Calculated properties

When CdBaSb2 (I4/mmm) is calculated with r2SCAN, the transparency bandwidth above the lowest plasmon energy is 0.00 eV, the width of the photon-energy range with indefinite permittivity is 1.12 eV, the C* (CIE L*C*h) is 12, the L* value is 64, the CIELAB a* is -2 and the CIELAB yellow-blue coordinate b* is -12.